Calculated properties

With r²SCAN, we obtain for Al and Mo on each other's sites in AlMo4S8 in F-43m (charge: 0) an energy cost of swapping two nearby atoms of 2.88 eV.
Calculations on the interchange of one Ga atom and one Pd atom in LaPdGa in Pnma, No. 62 (charge: 0) with r²SCAN yield an energy cost of swapping two nearby atoms of 0.52 eV.
With r²SCAN, we obtain for the interchange of one Pd atom and one Sn atom in CaPdSn in Pnma, No. 62 (charge: 0) an energy cost of swapping two nearby atoms of 1.43 eV.
With r²SCAN, we obtain for the interchange of one Au atom and one Ba atom in BaAu₂P₄ in Fddd, No. 70 (charge: 0) (remark: ends as another defect, in which an exchanged atom lies far from the site that it was given) an energy cost of swapping two nearby atoms of 3.72 eV.